Simulation summary

crystal  space group  case  theory  remark  result
Al3Ru2  I4/mmm, no. 139  free-standing (101) nanofilm (thickness 1.26 nm), 21 atomic layers, symmetric Al termination, as-cut d12 = 0.58 Å to the subsurface Al layer, T = 300 K, I ∥ [010], atomic-sphere projection  r²SCAN  -  fraction of the ballistic conductance carried by layer 7 from the top (Al) 1.0 %; fraction of the ballistic conductance carried by layer 8 from the top (Ru) 9.7 %; fraction of the ballistic conductance carried by layer 9 from the top (Ru) 8.3 %; fraction of the ballistic conductance carried by layer 10 from the top (Al) 1.0 %; fraction of the ballistic conductance carried by layer 11 from the top (Al) 0.5 %
Al3Pt2  P-3m1, no. 164  free-standing wire, 0.81 nm across and running along [0001],, wire stoichiometry Al10Pt7, 17-atom 1D unit cell, axial current, 300 K, resolved by projection on spheres around the atoms  r²SCAN  -  ballistic conductance fraction at undercoordinated sites 89.0 %
NTa  Fm-3m, no. 225  free-standing wire, 0.78 nm across and running along [110],, wire stoichiometry Ta7N7, 14-atom 1D unit cell, axial current, 300 K, resolved by projection on spheres around the atoms  r²SCAN  magnetic here, unlike the bulk, perhaps spuriously  ballistic conductance fraction at undercoordinated sites 90.0 %
Ti  P63/mmc, no. 194  free-standing (10-11) nanofilm (thickness 1.78 nm), film of 16 atomic layers, two Ti-terminated surfaces cut 0.37 Å above the underlying layer, conduction along [1-210] at 300 K, site-projected using atomic spheres  r²SCAN  magnetic here, unlike the bulk, perhaps spuriously; functionals differ widely on its moments  layer-resolved ballistic conductance fraction (layer 7 from the top) 6.8 %; layer-resolved ballistic conductance fraction (layer 8 from the top) 6.9 %
CW  P-6m2, no. 187  free-standing (0001) nanofilm (thickness 1.28 nm), 9 atomic layers, W-terminated on both sides, ordered Cl adlayer of 6.8 atoms/nm² on the top surface, T = 300 K, transport along [11-20], projected onto atomic spheres  r²SCAN  the adsorbed atoms are so close that they probably repel and overlap  fraction of the ballistic conductance carried by layer 6 from the top (C) 0.4 %; fraction of the ballistic conductance carried by layer 7 from the top (W) 10.8 %; fraction of the ballistic conductance carried by layer 8 from the top (C) 3.2 %; fraction of the ballistic conductance carried by layer 9 from the top (W) 30.4 %
Si2Ti  Fddd, no. 70  free-standing (111) nanofilm (thickness 1.24 nm), cell setting a shortest and c longest, 20 layers thick, Si termination top and bottom with the cut 0.28 Å above the next Si layer, ordered adsorbed N at 4.4 nm⁻² on the top side only, 300 K, current flowing along [1-10], decomposed by projecting onto atomic spheres  r²SCAN  -  ballistic conductance projected onto the N adsorbate, normalized to the total 2.9 %; fraction of the ballistic conductance carried by layer 1 from the top (Si) 1.8 %; fraction of the ballistic conductance carried by layer 2 from the top (Si) 2.3 %; fraction of the ballistic conductance carried by layer 3 from the top (Si) 1.5 %; fraction of the ballistic conductance carried by layer 4 from the top (Ti) 10.5 %; fraction of the ballistic conductance carried by layer 5 from the top (Ti) 14.6 %
AsTa  I41md, no. 109  free-standing (001) nanofilm (thickness 1.17 nm), asymmetric slab of 8 atomic layers, Ta-terminated top surface with an ordered N adlayer at 8.4 atoms/nm², T = 300 K, transport along the lower-conductance in-plane <100> direction, projected onto atomic spheres  r²SCAN  -  fraction of the ballistic conductance carried by layer 6 from the top (As) 3.1 %; fraction of the ballistic conductance carried by layer 7 from the top (Ta) 13.7 %; fraction of the ballistic conductance carried by layer 8 from the top (As) 12.8 %
Al2Au  Fm-3m, no. 225  free-standing wire, 0.83 nm across and running along [100],, wire stoichiometry Al12Au6, 18-atom 1D unit cell, axial current, 300 K, resolved by projection on spheres around the atoms  r²SCAN  -  ballistic conductance fraction at undercoordinated sites 81.0 %
IrSi  Pnma  free-standing 3.14 nm thick (001) film, 40 atomic layers, both faces Si-terminated and cut 0.89 Å above the next Ir layer, 300 K, current along [010], by projection on atomic spheres  r²SCAN  -  fraction of the ballistic conductance carried by layer 19 from the top (Ir) 4.9 %; fraction of the ballistic conductance carried by layer 20 from the top (Si) 0.4 %
Al3Hf  I4/mmm, no. 139  free-standing (001) nanofilm (thickness 1.11 nm), tI8 D0₂₂ lattice, 5 layers thick, both surfaces Al-terminated, at 300 K, conduction along [010], decomposed within atom-centred spheres  r²SCAN  -  fraction of the ballistic conductance carried by layer 1 from the top (Al) 13.0 %; proportion of the total ballistic conductance G_bal on the Al and Hf atoms of plane 2 from the top 35.1 %; fraction of the ballistic conductance carried by layer 3 from the top (Al) 3.9 %
Si2Ta  P6222, no. 180  free-standing (10-11) nanofilm (thickness 0.43 nm), 11 atomic layers, symmetric Si termination, as-cut d12 = 0.67 Å to the subsurface Si layer, T = 300 K, I ∥ [1-210], atomic-sphere projection  r²SCAN  magnetic here, unlike the bulk, perhaps spuriously; functionals differ widely on its moments; very sensitive to the Fermi level  fraction of the ballistic conductance carried by layer 1 from the top (Si) 3.3 %; fraction of the ballistic conductance carried by layer 2 from the top (Si) 5.6 %; fraction of the ballistic conductance carried by layer 3 from the top (Si) 3.2 %; fraction of the ballistic conductance carried by layer 4 from the top (Si) 5.0 %; fraction of the ballistic conductance carried by layer 5 from the top (Ta) 19.1 %; fraction of the ballistic conductance carried by layer 6 from the top (Ta) 25.2 %
NW2  I41/amd, no. 141  free-standing (101) nanofilm (thickness 1.13 nm), T = 300 K, J ∥ [010], thickness 18 atomic layers, W outermost on both faces, cuts 0.94 Å above the N/W layer beneath, resolved by atomic-sphere projection weights  r²SCAN  magnetic here, unlike the bulk, perhaps spuriously; functionals differ widely on its moments  fraction of the ballistic conductance carried by layer 7 from the top (W) 8.0 %; fraction of the ballistic conductance carried by layer 8 from the top (W) 6.6 %; fraction of the ballistic conductance carried by layer 9 from the top (N) 1.6 %
CoSi  P213, no. 198  free-standing (110) nanofilm (thickness 1.86 nm), T = 300 K, J ∥ [001], thickness 36 atomic layers, Si outermost on both faces, cuts 0.58 Å above the Co/Si layer beneath, resolved by atomic-sphere projection weights  r²SCAN  magnetic here, unlike the bulk, perhaps spuriously; functionals differ widely on its moments  fraction of the ballistic conductance carried by layer 7 from the top (Si) 0.3 %; proportion of the total ballistic conductance G_bal on the Co and Si atoms of plane 8 from the top 5.2 %; fraction of the ballistic conductance carried by layer 9 from the top (Co) 6.0 %; fraction of the ballistic conductance carried by layer 10 from the top (Co) 5.9 %; proportion of the total ballistic conductance G_bal on the Co and Si atoms of plane 11 from the top 5.8 %; fraction of the ballistic conductance carried by layer 12 from the top (Si) 0.2 %
Re  P63/mmc  free-standing 3.11 nm thick (10-10) film, 26 atomic layers, both faces Re-terminated and cut 0.80 Å above the next layer, 300 K, current along [1-210], by projection on atomic spheres  r²SCAN  -  layer-resolved ballistic conductance fraction (layer 1 from the top) 6.0 %; layer-resolved ballistic conductance fraction (layer 2 from the top) 4.2 %; layer-resolved ballistic conductance fraction (layer 3 from the top) 4.3 %; layer-resolved ballistic conductance fraction (layer 4 from the top) 3.4 %; layer-resolved ballistic conductance fraction (layer 5 from the top) 3.5 %; layer-resolved ballistic conductance fraction (layer 6 from the top) 3.5 %
Cu3Al  Pmmn  free-standing 1.47 nm thick (100) film, with the a axis shorter than b, 7 atomic layers, 300 K, current along [001], by projection on atomic spheres  r²SCAN  -  proportion of the total ballistic conductance G_bal on the Al and Cu atoms of plane 1 from the top 15.4 %; proportion of the total ballistic conductance G_bal on the Al and Cu atoms of plane 2 from the top 14.1 %; proportion of the total ballistic conductance G_bal on the Al and Cu atoms of plane 3 from the top 13.6 %; proportion of the total ballistic conductance G_bal on the Al and Cu atoms of plane 4 from the top 13.8 %
Si2W  I4/mmm, no. 139  free-standing (110) nanofilm (thickness 1.14 nm), 5 layers of atoms, upper face decorated with ordered hydrogen adatoms (5.6 nm⁻²), J ∥ [1-1-1], T = 300 K, decomposed by projected weight in spheres around the atoms  r²SCAN  -  ballistic conductance projected onto the H adsorbate, normalized to the total 0.3 %; proportion of the total ballistic conductance G_bal on the W and Si atoms of plane 1 from the top 36.6 %; proportion of the total ballistic conductance G_bal on the W and Si atoms of plane 2 from the top 10.2 %; proportion of the total ballistic conductance G_bal on the W and Si atoms of plane 3 from the top 9.8 %; proportion of the total ballistic conductance G_bal on the W and Si atoms of plane 4 from the top 11.3 %; proportion of the total ballistic conductance G_bal on the W and Si atoms of plane 5 from the top 31.8 %
NiSi  Pnma, no. 62  free-standing (100) nanofilm (thickness 1.28 nm), atomic layers: 20, termination: Si on Ni (both surfaces), as-cut outer layer spacing: 0.87 Å, adsorbate: H (ordered, top surface, 5.4 atoms/nm²), temperature: 300 K, current direction: [010], projection: atomic spheres  r²SCAN  -  fraction of the ballistic conductance carried by layer 6 from the top (Ni) 6.7 %; fraction of the ballistic conductance carried by layer 7 from the top (Ni) 7.3 %; fraction of the ballistic conductance carried by layer 8 from the top (Si) 1.6 %; fraction of the ballistic conductance carried by layer 9 from the top (Si) 1.6 %; fraction of the ballistic conductance carried by layer 10 from the top (Ni) 6.8 %; fraction of the ballistic conductance carried by layer 11 from the top (Ni) 6.4 %
Al3Zr  I4/mmm, no. 139  free-standing (101) nanofilm (thickness 0.44 nm), D023, 9 atomic planes, Al on top and bottom, termination cut 0.49 Å over the next Al layer, 300 K, j ∥ [010], decomposed by projection on atom-centred spheres  r²SCAN  the relaxation wasn't fully converged; magnetic here, unlike the bulk, perhaps spuriously; functionals differ widely on its moments  fraction of the ballistic conductance carried by layer 1 from the top (Al) 4.7 %; fraction of the ballistic conductance carried by layer 2 from the top (Al) 4.0 %; fraction of the ballistic conductance carried by layer 3 from the top (Al) 2.9 %; fraction of the ballistic conductance carried by layer 4 from the top (Zr) 37.1 %; fraction of the ballistic conductance carried by layer 5 from the top (Al) 2.8 %
Al  Fm-3m  free-standing 1.13 nm thick (110) film, 8 atomic layers, 300 K, current along [1-10], by projection on atomic spheres  r²SCAN  -  layer-resolved ballistic conductance fraction (layer 5 from the top) 12.0 %; layer-resolved ballistic conductance fraction (layer 6 from the top) 11.5 %